DFT results

crystal, system, functional, remark, result
pair of neutral Cd and Pt atoms in vacuum, "lowest electronic state found, head-on collision, by centre-of-mass energy", scalar-relativistic ωB97M-V, not checked against measurements, distance of closest approach r0 at E = 300 eV 0.995 Å; distance of closest approach r0 at E = 1000 eV 0.748 Å; distance of closest approach r0 at E = 3000 eV 0.551 Å
pair of neutral He and Ru atoms in vacuum, "lowest electronic state found, head-on collision, by centre-of-mass energy", scalar-relativistic MP2, "not checked against measurements; less sure, as one determinant describes the pair poorly", distance of closest approach r0 at E = 3000 eV 0.1505 Å
an isolated pair of neutral Li and Pt atoms, "lowest electronic state found, head-on collision, by centre-of-mass energy", scalar-relativistic ωB97M-V, "not checked against measurements; lacks spin-orbit coupling, which matters here", distance of closest approach r0 at E = 1 eV 1.523 Å; distance of closest approach r0 at E = 3 eV 1.402 Å; distance of closest approach r0 at E = 10 eV 1.195 Å; distance of closest approach r0 at E = 30 eV 0.980 Å; distance of closest approach r0 at E = 100 eV 0.742 Å
an isolated pair of neutral Li and Ge atoms, "lowest electronic state found, head-on collision, by centre-of-mass energy", scalar-relativistic MP2, not checked against measurements, distance of closest approach r0 at E = 1000 eV 0.2717 Å; distance of closest approach r0 at E = 3000 eV 0.1616 Å
pair of neutral B and Co atoms in vacuum, "lowest electronic state found, head-on collision, by centre-of-mass energy", scalar-relativistic ωB97M-V, not checked against measurements, distance of closest approach r0 at E = 1000 eV 0.315 Å; distance of closest approach r0 at E = 3000 eV 0.1939 Å
pair of neutral Li and N atoms in vacuum, "lowest electronic state found, head-on collision, by centre-of-mass energy", scalar-relativistic PBE0, not checked against measurements, distance of closest approach r0 at E = 1 eV 1.253 Å; distance of closest approach r0 at E = 3 eV 1.152 Å; distance of closest approach r0 at E = 10 eV 0.906 Å; distance of closest approach r0 at E = 30 eV 0.635 Å; distance of closest approach r0 at E = 100 eV 0.4207 Å; distance of closest approach r0 at E = 300 eV 0.2741 Å
pair of neutral H and Nb atoms in vacuum, "lowest electronic state found, head-on collision, by centre-of-mass energy", scalar-relativistic MP2, not checked against measurements, distance of closest approach r0 at E = 1 eV 1.211 Å; distance of closest approach r0 at E = 3 eV 1.123 Å; distance of closest approach r0 at E = 10 eV 0.949 Å; distance of closest approach r0 at E = 30 eV 0.743 Å; distance of closest approach r0 at E = 100 eV 0.519 Å; distance of closest approach r0 at E = 300 eV 0.3342 Å
pair of neutral O and Cs atoms in vacuum, "lowest electronic state found, head-on collision, by centre-of-mass energy", scalar-relativistic ωB97M-V, not checked against measurements, distance of closest approach r0 at E = 1 eV 1.576 Å; distance of closest approach r0 at E = 3 eV 1.495 Å; distance of closest approach r0 at E = 10 eV 1.342 Å; distance of closest approach r0 at E = 30 eV 1.160 Å; distance of closest approach r0 at E = 100 eV 0.934 Å; distance of closest approach r0 at E = 300 eV 0.703 Å